{"compound": "FeB-type MnB", "space_group": "Pnma", "system": "+1% biaxial strain in the (100) plane", "method": "DFT-HSE06", "remark": "doubtful", "strain-induced change in total energy [meV/atom]": 2.230, "mean in-plane stress σ_∥ (positive = tensile) [GPa]": 3.958}
{"compound": "La3ZnN", "space_group": "P4/mmm, no. 123", "method": "DFT-PBEsol", "C33 [GPa]": 103.8, "C44 [GPa]": 37.43, "orientationally averaged unscreened plasma frequency [eV]": 4.405, "Drude plasma frequency for light polarized in the basal plane [eV]": 4.790, "ω_p ∥ c [eV]": 3.510, "orientation-averaged ρλ product [10⁻¹⁶ Ω m²]": 12.21}
{"compound": "MgTaAu2", "space_group": "P4/mmm, no. 123", "method": "SevenNet-l3i5 (machine-learned potential)", "volume [Å3/atom]": 17.8}
{"compound": "Ga5N3As2", "space_group": "R3m, no. 160", "system": "-1% (10-10) biaxial strain", "method": "DFT-PBEsol", "remark": "without LO-TO splitting", "highest optical phonon frequency at Γ [cm^-1]": 637}
{"compound": "Na4LiI5", "space_group": "Immm", "method": "PET-OMat-S (machine-learned potential)", "volume [Å3/atom]": 33.4}
{"compound": "RbSc2Cl7", "space_group": "Cmmm, no. 65", "system": "+1.5% (001) biaxial strain", "method": "DFT (LDA)", "strain-induced change in total energy [meV/atom]": 3.888, "mean in-plane stress σ_∥ (positive = tensile) [GPa]": 1.642}
{"compound": "Ag2Cu2TiSe4", "space_group": "I-42m", "method": "MACE-MPA-0 (machine-learned potential)", "remark": "without LO-TO splitting", "highest optical phonon frequency at Γ [cm^-1]": 283}
{"compound": "RhCu", "space_group": "P4/nmm, no. 129", "method": "DFT-PBEsol", "volume [Å3/atom]": 12.5}
{"compound": "Sc2CrAuC", "space_group": "P4/mmm, no. 123", "system": "at 4 GPa", "method": "DFT-PBEsol", "volume [Å3/atom]": 14.9}
{"compound": "VCu2", "space_group": "Immm, no. 71", "method": "PET-OMat-S (machine-learned potential)", "formation energy from the elements [eV per atom]": 0.12}
{"compound": "CsZnAs", "space_group": "C2/m", "method": "ωB97X", "computed smallest valence-to-conduction band gap at the same k-point [eV]": 5.559}
{"compound": "Ca2ZrSnN4", "space_group": "P2/m, no. 10", "system": "at 2 GPa", "method": "MACE-MPA-0 (machine-learned potential)", "remark": "without LO-TO splitting", "highest optical phonon frequency at Γ [cm^-1]": 573}
{"compound": "MgScZr2N", "space_group": "P4/mmm, no. 123", "method": "DFT (LDA)", "volume [Å3/atom]": 17.4}
{"compound": "LaPtBi2", "space_group": "P4/nmm, no. 129", "method": "TASK", "DOS within ~0.2 eV of E_F [states/eV per atom]": 0.598}
{"compound": "Y2In2Se3S3", "space_group": "Cm", "method": "r2SCAN+D3(BJ)-ATM", "volume [Å3/atom]": 27.2}
{"compound": "zinc-blende Sn0.5Ge0.5", "system": "at 0.5 GPa", "method": "DFT-r2SCAN", "DOS within ~0.2 eV of E_F [states/eV per atom]": 0.013}